First-principles data

When a neutral vacancy on the Zn sublattice in HgMg2Te4Zn in P3m1 (32-atom simulation cell) is calculated with WC (remark: doubtful: the moment doesn't fit the electron count, so bands are partly filled on this k-mesh), the net μ_spin per cell is 1.626 μB and the maximum local spin moment is 0.208 μB.

When a Se dopant on a N site in InNTi3 in R-3m (site fraction 1/7) is calculated with r2SCAN+rVV10 (remark: doubtful: the moment doesn't fit the electron count, so bands are partly filled on this k-mesh), the net μ_spin per cell is 5.565 μB and the maximum local spin moment is 0.384 μB.

When a Se dopant on an O site (3-fold site) in K2Li2O4Rh in C2/m (site fraction 1/16) is calculated with DFT (PBEsol), the net μ_spin per cell is 4 μB and the maximum local spin moment is 0.569 μB.

We ran rVV10 on a Mn dopant on a Mo site in alpha-MoTe2 (site fraction 1/8) and found that its net μ_spin per cell is 1 μB and its maximum local spin moment is 1.972 μB.